DFT results

DFT-r2SCAN gives cubic Ni4CoY in F-43m a bulk elastic modulus of 154 GPa.
r2SCAN+rVV10 predicts that orthorhombic ZrZnTe3 in Pnma has a mass density of 6.03 g/cc, an E_hull (compound itself excluded from the hull) of 47 meV per atom, an atomization energy per atom of 3.84 eV/atom and a DOS at the Fermi level of 0.05 per eV per atom.
PBEsol+DMFT at 600 K with a fixed double counting, paramagnetic gives cubic MnHf in Pm-3m an energy gap from paramagnetic DMFT of 0.0 eV, a DMFT mass enhancement of 2.01, a DMFT Sommerfeld coefficient Cel/T per formula unit of 18.0 mJ/(mol K²), a largest single-axis instantaneous local moment from dynamical mean-field theory of 2.26 μB and a largest persistent on-site moment along one axis in the paramagnetic DMFT solution of 1.16 μB.
DFT-PBEsol gives Sc3Zr3CoSb2 in P-62m a magnetic moment of 0.00 μB/atom.